amorphous In-Ga oxide (In:Ga = 3:1), O atom (bonded to 4 In; to 3 In without the defect; 2.66 Å from the defect) at an O vacancy holding two H (charge +2; as one H on metal and a hydroxyl; the missing O was bonded to 3 In; nearest metals In at 1.8 Å, In at 2.2 Å, In at 2.3 Å, In at 3.7 Å and In at 3.7 Å); r2SCAN (remark: not checked against measurements; a learned potential made the glass; without the cell's charged background, about 0.2 eV higher per unit of positive charge; with the core hole its sign may differ); initial-state chemical shift of the O 1s binding energy from its mean in the defect-free film 0.53 eV; ΔEB(O 1s, initial state) with respect to the same site in the defect-free cell 0.57 eV
dehydrated a-SiO2 (strained, exposed Si sites, 1.4 free OH nm⁻²), N atom (in C2H6N; bonded to 2 C, and to Si of the surface) of reacted ZrCp(NMe2)3 (split into C9H17N2Zr (on O) and C2H6N (on Si)), adsorbed at an areal density of 0.69/nm²; PBEsol ΔSCF on r²SCAN+rVV10 geometries (remark: its lab check passed, but had no case like this; one small patch, and a learned potential made the glass; the surface is metastable, as it has a lower form; other products may be lower); N 1s binding energy (referenced to the vacuum level of the adsorbate-free surface, calibrated to one measured line) 404.27 eV
O interstitial in a stack of monoclinic HfO2(010) between two TiN(001) electrodes with 3.7 more O per nm², distance to the outermost electrode plane 2.0 Å, interface 2, sheet density 9.4×10¹³ cm⁻²; r2SCAN (remark: one site in one model); ΔN_Bader of the electrode due to the defect (positive for electrons gained) -0.99; shortest bond distance from the O atom, to a neighboring Hf 2.03 angstrom; Bader partial charge of O -1.31 e
the gas-phase dissociative electron attachment e⁻ + TeMe(SH) → TeMe + SH⁻; B2GP-PLYP-D3(BJ)//ωB97X-D3(BJ) (remark: not checked against measurements); thermodynamic threshold energy at 0 K -0.02 eV
bare Ir(111), C atom (bonded to 3 H and O) of intact adsorbed MeOH, coverage 0.98 per nm²; r²SCAN+rVV10; carbon–hydrogen bond length 1.09 angstrom; carbon–oxygen bond length 1.44 angstrom; perpendicular height above the outermost heavy atom of the adsorbate-free substrate 3.1 angstrom
amorphous Ga-Zn oxide (Ga:Zn = 1:1), O atom (neighbours Ga at 1.90 Å (which has 3 O), Zn at 1.98 Å (4 O), Zn at 2.08 Å (4 O), Zn at 2.09 Å (4 O); 3.1 Å from the defect) at an O vacancy (charge +1; the missing O was bonded to 2 Ga and 2 Zn; nearest metals Ga at 1.8 Å, Ga at 1.8 Å, Zn at 2.3 Å, Zn at 2.4 Å and Zn at 3.5 Å); LAK on r²SCAN geometries (remark: not checked against measurements; a learned potential made the glass; this form is never the stable one in HSE06); ¹⁷O a_iso -59.2 MHz; ¹⁷O hyperfine principal value (smallest in magnitude) -49.3 MHz; intermediate-magnitude ¹⁷O A-tensor principal component -49.5 MHz; ¹⁷O HFC tensor principal value of greatest magnitude -78.7 MHz
reaction AlCpI* → Al(Cp)* + I* on Al-terminated γ-TiAl(110); rev-vdW-DF2 (remark: this method missed its lab check; the top lies below the separated reactants or products); ETS − EIS, with the adsorbed reactant as initial state 0.07 eV
free-standing (100) slab of polar orthorhombic (Pca21) Hf0.5Zr0.5O2 with 6 cation layers, polar axis c, Hf and Zr in alternate planes, 1×2 cell, bare, doped with 2 N for O and 1 O vacancy per 51 Å² cell, dopants in the middle layers; r²SCAN+rVV10 (remark: not checked against measurements; the doped film is only metastable; its sign can depend on which middle layer the dopants took); doping-induced change in the work function difference between faces (initially higher vacuum-level face minus initially lower) -0.21 eV
monoclinic P21/c ZrO2 doped with 6.25% Ce on the cation sites, Zr30Ce2O64 SQS supercell, one configuration, matched to the polar phase's (111) plane at -3% biaxial strain, own lowest-energy orientation; LDA (remark: not checked against measurements); mean static k value at fixed strain 21.1; out-of-plane static dielectric constant at constant strain, long axis about 55° and twofold axis about 55° off the film normal, the normal lying in its acute angle 22.5; average high-frequency dielectric constant ε∞ 5.54; smallest principal component of the clamped static dielectric tensor 17.0; middle principal static relative permittivity at fixed strain 21.3; highest principal component of the static clamped-strain permittivity 24.9
polar orthorhombic (Pca21) Hf0.5Zr0.5O2 with Cd on 3.12% of the cation sites and compensating vacancies on 1.56% of the O sites, unstressed, one Zr16Hf15CdO63 special quasi-random structure, single-domain, long axis labelled 1, positive 3 along the polarization relative to the fluorite parent phase; LDA (remark: not checked against measurements); C11 398 GPa; C22 387 GPa; C33 382 GPa; C23 135 GPa; C13 135 GPa; C12 165 GPa
3C-carborundum [F-43m], silicon-site beryllium, lowest-energy configuration for each charge state; HSE06 (remark: not checked against measurements); one third of the trace of the isotropic elastic dipole tensor, Tr(P)/3, in the -2 charge state with the Fermi energy at the valence-band edge (positive if the defect expands the lattice) -0.5 eV
dissociative electron ionisation of isolated CF3SO3H (products: CF3SO2, OH⁺, 2 e⁻), parent molecule: trifluoromethanesulfonic acid; ωB97M-V//ωB97X-D3(BJ) (remark: not checked against measurements); thermodynamic threshold energy at 0 K 16.71 eV
cluster of 4 Ta atoms on a WSe2 monolayer, lowest-energy isomer identified, without surface reaction; HSE06+D3(BJ)//r²SCAN+rVV10 (remark: the same calculation in r2SCAN+rVV10 missed its lab check; rests on an intact structure that is metastable against reacting with the surface); average adatom–adatom binding energy per atom of the cluster, isolated-adatom reference (positive = attractive) 2.69 eV; fragmentation energy into adsorbed clusters of 2 and 2 atoms 5.56 eV
OH-terminated amorphous HfO2 (6.7 OH nm⁻²), reaction C3H9OSi* + H2 → C3H10OSi + H* at a full inhibitor layer of (dimethylamino)trimethylsilane (bound by SiMe3(NMe2) + H* → SiC3H9* + C2H7N; 2.5 per nm²), 1.19 nm² supercell; HSE06-D3(BJ)//r²SCAN+rVV10 (remark: r2SCAN+rVV10 missed its lab check on layers' densities and losses; one patch of a glass that a learned potential made); reaction barrier from the adsorbed state 1.67 eV; ΔE‡ relative to the separated reactants 1.52 eV; final-state energy with products adsorbed, relative to reactants at infinite separation 1.49 eV; overall reaction energy, separated reactants to separated products 1.98 eV; energy required to desorb the gaseous product 0.49 eV
gaseous Ga2(tBu)4(C2H6NO)2 (C2H6NO has SMILES CN(C)[O-]), from the crystal with space group P-1, 2 formula units per primitive cell; rev-vdW-DF2; total dipole moment 1.91 D; mean bond length ⟨d(Ga–O)⟩ 1.996 angstrom; mean bond length ⟨d(Ga–C)⟩ 2.044 angstrom; mean bond length ⟨d(Ga–N)⟩ 2.160 angstrom
Cu-terminated θ-CuAl2(100) with a flat, clean surface, (1×1) surface cell; r2SCAN (remark: not checked against measurements); interband reflection probability of electrons 0.26
single Cu atom adsorbed on a pseudomorphic Mo bilayer on Ta(110); transition-state theory on RPBE with r²SCAN+rVV10's prefactor (remark: not checked against measurements; the added element's arrangement is assumed); per-path rate constant for hopping in the lowest-barrier direction at 25 °C 4.7e+07 s⁻¹; per-path rate constant for hopping in the lowest-barrier direction at 100 °C 3.5e+08 s⁻¹; per-path rate constant for hopping in the lowest-barrier direction at 250 °C 3.4e+09 s⁻¹; per-path rate constant for hopping in the lowest-barrier direction at 400 °C 1.2e+10 s⁻¹
tetragonal Al3Os2 [I4/mmm]; r²SCAN + spin-orbit coupling + Boltzmann transport (remark: the same calculation in r2SCAN missed its lab check); a-axis electron mean free path at 295 K, ρλ/ρph 8.06 nm; electron mean free path λ along c at 295 K, from the ρλ product and the phonon-limited resistivity 7.76 nm; current-weighted electron mean free path along the a axis at 295 K 8.80 nm; current-weighted electron MFP along c at 295 K 7.71 nm
gas-phase dissociation SiMe3(NCO) → SiMe3 + NCO; B2GP-PLYP-D3(BJ)//ωB97X-D3(BJ) (remark: not checked against measurements); 0 K bond dissociation energy 5.46 eV
Ti(CH3CH(CH3)O)2 adsorbed on Si-terminated C54-TiSi2(111); r²SCAN+rVV10//rev-vdW-DF2 (remark: the same calculation in rev-vdW-DF2 missed its lab check); formation energy (reference phases: Ti(s), CH4(g), H2O(g), H2(g)) 1.08 eV
an isolated pair of neutral O and Lu atoms, lowest electronic state found, spin-unrestricted; scalar-relativistic r²SCAN; ⟨S²⟩ at 1.1 Å 0.75; ⟨S²⟩ at 1.2 Å 0.75; ⟨S²⟩ at 1.3 Å 0.75; ⟨S²⟩ at 1.4 Å 0.75; ⟨S²⟩ at 1.5 Å 0.75
amorphous In-Ga-Zn-O (In:Ga:Zn = 10:1:1), O atom (bonded to 3 In and 1 Zn; 3.87 Å from the defect) at interstitial H (charge -1; as H on metal; nearest metals In at 1.8 Å, In at 2.1 Å, Ga at 2.9 Å, In at 3.6 Å and In at 3.7 Å); HSE06 on r²SCAN geometries (remark: such values missed their lab check; a learned potential made the glass; usually not the lowest form at this charge); ¹⁷O NMR quadrupolar coupling parameter C_Q 2.04 MHz
splitting of cyclo[CH2CH2CH2CHCHCH] into cyclohexa-1,3-diene and atomic hydrogen on molybdenum (321) (all species adsorbed), chd: 1,3-cyclohexadiene; rev-vdW-DF2; C-H bond length in the transition state (breaking bond) 1.50 angstrom; absolute value of the transition-state imaginary frequency, frozen slab 806 cm⁻¹; net QTAIM charge on the adsorbate in the transition state -0.75 e; ZPE(TS) − ZPE(reactant state) -0.13 eV
wurtzite-type AlN with magnesium substituted on 25% and tantalum on 12.5% of the cation sites, (0001) film, in-plane biaxial strain +2%, a single quasi-random Al30Mg12Ta6N48 configuration, best (lowest) unconstrained path found for reversing P in 48 f.u.; r2SCAN (remark: not checked against measurements); polarisation switching barrier 51.4 meV per formula unit
orthorhombic titanium monosilicide (TiSi) [Pnma], silicon-site copper; LAK + defect scattering theory (remark: not checked against measurements; only the initial slope, as a whole at.% may add far less; may not be converged with the cell's size); average residual resistivity per at.% over crystal directions, dilute limit 58.5 μΩ cm per at.%
HfO2/SiO2/Si(001), Si atom (bonded to 2 O at 1.64 to 1.66 Å and 2 Si at 2.30 to 2.33 Å; bonded to the added O; 0.7 Å into the Si from the Si/SiO2 interface at the channel's upper face) at a Si dangling bond (backed by two Si and one O) with added OH (charge 0; 0.2 Å into the amorphous SiO2 from the Si/SiO2 interface at the channel's upper face) in a stack; PBEsol ΔSCF on HSE06 geometries (remark: atoms' shifts narrowly missed their lab check; one small model of the interface; the frozen core made Si's shifts 12% too large in test molecules); silicon 2p core-electron binding energy relative to its average inside the Si with the defect absent 1.32 eV; initial-state component of the Si 2p binding-energy shift, referenced to the average peak position inside the pristine silicon 0.61 eV; total minus initial-state Si 2p binding energy shift, both relative to the interior average of the defect-free Si 0.71 eV
amorphous In-Ga-Zn-O (In:Ga:Zn = 4:2:3), Ga atom (bonded to 4 O; 3.92 Å from the defect) at an O vacancy (charge 0; the missing O was bonded to 3 In; nearest metals In at 1.6 Å, In at 2.0 Å, In at 2.2 Å, Ga at 3.0 Å and Zn at 3.2 Å); r2SCAN (remark: such values missed their lab check; a learned potential made the glass); ⁷¹Ga C_Q 22.9 MHz; asymmetry parameter η of the electric field gradient tensor 0.25
the gas-phase dissociation InMe(AsH3) → In(AsH3) + CH3; B2GP-PLYP-D3(BJ)//ωB97X-D3(BJ) (remark: not checked against measurements); 0 K bond dissociation energy 2.23 eV
WOCl4 adsorbed on bare anatase TiO2(101), coverage 0.86 per nm², intact; RPBE-D3//r²SCAN+rVV10 (remark: not checked against measurements; partly dissociated, with a bond stretched by over 18%; at best metastable, as a reacted form is lower in r2SCAN+rVV10); adsorption energy, negative when adsorption is favourable -1.34 eV
amorphous Si3N4, surface groups: 4.3 NH2/nm² + 4.3 NH/nm², (ethylcyclopentadienyl)(pyrrolyl)ruthenium adsorbed on a full inhibitor layer of acetic acid (bound by AcOH + NH2* → C2H3O2* + NH3; 4.3 per nm²), 1.16 nm² supercell; transition-state theory on ωB97M-V//r²SCAN+rVV10 (remark: not checked against measurements; one patch of a glass that a learned potential made; the slab has a lower form; with estimated vibrations); Arrhenius desorption activation energy of the intact molecule at 250 °C 0.87 eV; log10 k_des (k_des in s⁻¹) for desorption of the intact molecule at 150 °C 7.6; log10 k_des (k_des in s⁻¹) for desorption of the intact molecule at 250 °C 9.6; log10 k_des (k_des in s⁻¹) for desorption of the intact molecule at 350 °C 10.9
ZrF4(100) in the β phase, reaction Zr(NMe2)2* + 2 F* → Zr vacancy + ZrF2(NMe2)2(g) at a top Zr atom (originally bonded to 6 F), 1.54 nm² surface cell; ωB97M-V//r²SCAN+rVV10 (remark: not checked against measurements; a state may be metastable); desorption energy of the volatile etch product 4.11 eV
an isolated pair of neutral Na and Pb atoms, lowest electronic state found, spin-unrestricted; scalar-relativistic LDA (remark: unlike r2SCAN's); Nα − Nβ at R = 1.1 Å 1